DFT results

Ni2PtP [Cmcm] was studied in r2SCAN meta-GGA (remark: metallic, and in good metals electrons carry most of the heat), where its ratio of bulk to shear moduli (K/G) equals 3.21, its longitudinal speed of sound equals 5.22 km/s, its speed of sound (transverse waves) equals 2.45 km/s, its average elastic wave velocity vm equals 2.76 km/s, its Debye temperature (ΘD) equals 360 K and its κL,min equals 1.1 W/(m K).